First-principles data

We ran r2SCAN+rVV10 on the (331) surface of V2FeCo (space group #225) and found that its surface energy is 3.1 J/m². We ran r²SCAN on Mn3Bi (space group #194) and found that its density is 8.41 g/cm³, its cohesive energy is 2.84 eV/atom and its states at Fermi level is 0.705 per eV per atom.